Calculations on tetragonal Na<sub>8</sub>BeAl<sub>4</sub>Si<sub>7</sub>O<sub>24</sub>Cl<sub>2</sub> (space group #81) (temperature: 300) with Boltzmann equation in the hybrid HSE06 yield a mean lattice thermal conductivity in HSE06 at 300 K of 4.02 W/(m K), a lattice thermal conductivity in its worst direction at 300 K by the Boltzmann equation in HSE06 of 3.83 W/(m K), a ratio of the best direction's lattice thermal conductivity to the worst's at 300 K by the Boltzmann equation in HSE06 of 1.07, a mean width of the phonons, as a share of their frequency, at 300 K by the Boltzmann equation in HSE06 of 2.46 % and a share of the lattice thermal conductivity that is tunnelling between modes at 300 K by the Boltzmann equation in HSE06 of 15.84 %.
With DFT-r2SCAN, we obtain for the cubic OsSn (100) surface (space group #198) a work function of 4.52 eV.
With DFT-HSE06, we obtain for pyrite-type SnN<sub>2</sub> a computed least direct gap of 2.66 eV and a computed band gap with spin-orbit coupling of 2.40 eV.
With r2SCAN with the gap of HSE06, with independent particles, we obtain for orthorhombic BaCuO<sub>2</sub> (space group #63) a film's extinction coefficient k at 248 nm of 0.53 and a film's refractive index n at 248 nm of 1.57.